Simulation summary

| Crystal | Space group | Case | Method | Workfunction [eV] |
|---|---|---|---|---|
| monoclinic Ca6Ga2O | P21/c | (10-1) face, terminated by Ca over Ca and Ca | r²SCAN | 2.5 |
| monoclinic RuSbTe | P21 | (001) face, terminated by Sb over Te | r²SCAN | 4.8 |
| cubic PtSbSe | P213 | (111) face, terminated by half a plane of Se over 3 Sb | r²SCAN | 4.7 |
| tetragonal Fe5B3 | I4/mcm | (001) face, terminated by half a plane of B over 2 Fe | r²SCAN | 4.9 |